compound; symmetry; functional; wavelength (dip in reflectance) [nm]; reflectance (dip in reflectance) [%]
Ba-Rh-In compound BaRhIn; P2_13, #198; DFT-r2SCAN; 460; 43